Computed values

vdW-DF2 run on Mn2Ga2Si [No. 164], alternating spin-up and spin-down (11-20) planes finished: electronic density of states near the Fermi level (within about 0.4 eV) = 0.797 states/eV per atom, highest spin magnetic moment among all atomic sites = 1.705 Bohr magnetons
vdW-DF-C09 run on InAl2B2Sb4As [No. 44] finished: CBM effective mass = 0.17 mₑ
LAK run on La3IrNi2Pb3 [No. 189], -1.5% isotropic strain within the (0001) plane finished: electronic density of states near the Fermi level (within about 0.2 eV) = 0.443 states/eV per atom
evGW0@PBEsol run on CsAuS2O8 [No. 2] finished: calculated lowest direct band-gap energy E_dir = 5.270 eV